Simulation summary

Q: What does r2SCAN give for YGe2TaO8 in I-4?
A: The lattice parameter a is 4.876 angstrom and the length of lattice vector c is 10.71 angstrom.

Q: What does PBEsol give for N substituting for P in KGaPH in P3m1 (1 in 9)?
A: The calculated largest energy gap near the Fermi level is 1.328 eV and the calculated electronic gap between occupied and empty levels is 1.328 eV.

Q: What does r2SCAN give for a neutral V_Sn center in Hf4AuSnN2 in P-6m2 (32-atom cell)?
A: The average outward movement of the atoms coordinating the defect site is -0.019 angstrom and the largest host-atom relaxation distance is 0.089 angstrom.

Q: What does PBEsol give for AgPd2Bi in P4/mmm (remark: doubtful)?
A: The density of electronic states g(E) within roughly 0.4 eV on either side of the Fermi level is 0.405 states/eV per atom.

Task: estimate the HSE03 result for VCu3Ru5 in Imm2.
Answer: density of electronic states g(E) within roughly 0.4 eV on either side of the Fermi level 0.658 states/eV per atom

Task: estimate the r2SCAN result for Mn3Ir in Pm-3m.
Answer: lattice parameter a 3.911 angstrom
Experiment gives it a = 3.78 Å (L12 (AuCu3 type)).

Task: estimate the PBEsol result for the (110) surface of Sc2RuNi in Fm-3m (8.9 Å film).
Answer: surface energy σ 1.88 J m⁻²

Q: What does LDA give for a P_N center (site 2 of 3) in Nb2Mo2CN3 in P2/m (1 in 12) (remark: doubtful: it includes the strain energy of another functional's geometry)?
A: The substitutional energy is 4.42 eV.

Q: What does BEEF-vdW give for the (10-11) surface of La4Zn2In in R-3m (8.9 Å film)?
A: The density of electronic states g(E) within roughly 0.2 eV on either side of the Fermi level is 1.087 states/eV per atom.

Task: estimate the DD-RSH-CAM result for a neutral V_Li center (6-fold site) in Li2CrCl4 in C2/c (28-atom cell) (remark: not the ground state).
Answer: calculated electronic gap between occupied and empty levels 4.414 eV, total spin moment per cell 15 μB and maximum atom-resolved spin moment 3.671 μB

Q: What does PBEsol+U give for RbAmCO5 in P63/mmc (remark: doubtful)?
A: The density of electronic states g(E) within roughly 0.4 eV on either side of the Fermi level is 0.036 states/eV per atom and the spin polarisation of the electronic states near the Fermi level is 100 %.

Task: estimate the PET-OMat-S (machine-learned potential) result for BaCaFeN2 in C2/m (remark: not the ground state).
Answer: isotropic shear modulus μ (Hill approximation) 24.36 GPa, E_Hill 63.01 GPa, νH 0.293, longitudinal wave speed cL in a polycrystal 4.354 km s⁻¹, isotropic aggregate VS 2.354 km s⁻¹ and Debye temperature ΘD from the average sound velocity 289.4 K

Q: What does PBEsol give for LiRuO3 in P21/m?
A: The isotropic shear modulus μ (Hill approximation) is 26.54 GPa, the E_Hill is 69.60 GPa, the νH is 0.311, the longitudinal wave speed cL in a polycrystal is 4.645 km s⁻¹, the isotropic aggregate VS is 2.432 km s⁻¹ and the Debye temperature ΘD from the average sound velocity is 358.4 K.

Q: What does Stillinger-Weber (force field) give for Hg5S2Se3 in Cm?
A: The isotropic shear modulus μ (Hill approximation) is 20.75 GPa, the E_Hill is 55.60 GPa, the maximum zone-centre phonon frequency ω_max of the modelled cell is 340.4 cm-1, the νH is 0.340, the longitudinal wave speed cL in a polycrystal is 3.256 km s⁻¹ and the isotropic aggregate VS is 1.605 km s⁻¹.

Q: What does PBEsol give for a P_O center in alpha-tellurium dioxide in P41212 (3.12% P)?
A: The total spin moment per cell is 1 μB and the maximum atom-resolved spin moment is 0.381 μB.

Q: What does SevenNet-l3i5 (machine-learned potential) give for CrRu3 in P-6m2?
A: The V/N is 13.7 Å³ per atom.

Task: estimate the rVV10 result for a Mo_S center in gallium(II) sulfide in R-3m (1 in 14).
Answer: substitutional energy 4.97 eV

Task: estimate the r2SCAN+rVV10 result for Sb substituting for Pb in HPb2PF10 in P-1 (1 in 4).
Answer: substitutional energy 2.91 eV

Q: What does PBEsol give for a neutral V_Zn center in Ti2ZnO in P21/m (32-atom cell, from the pure elements) (remark: doubtful: it relaxed to a cell whose proportions differ from the given one's by over 8%)?
A: The formation enthalpy is 2.12 eV.

Q: What does r2SCAN+rVV10 give for the (101) surface of Sc5Si3 in I4/mcm (7.1 Å film)?
A: The workfunction is 3.54 eV.

Task: estimate the PBEsol result for a neutral C_i center in Ti3Nb2Al2C3 in R-3m (40-atom cell).
Answer: density of electronic states g(E) within roughly 0.4 eV on either side of the Fermi level 0.375 states/eV per atom

Task: estimate the r2SCAN result for the (101) surface of Ti2RuNi2Al5 in P4/mmm (8.6 Å film).
Answer: density of electronic states g(E) within roughly 0.2 eV on either side of the Fermi level 0.705 states/eV per atom

Q: What does BEEF-vdW give for Ti8In in I4/mmm (remark: doubtful: it includes the strain energy of another functional's geometry)?
A: The heat of formation is -0.02 eV/atom.

Task: estimate the PBEsol result for a neutral In_i center in Cu2InAlO4 in Pmma (32-atom cell, from the pure elements).
Answer: formation enthalpy 3.27 eV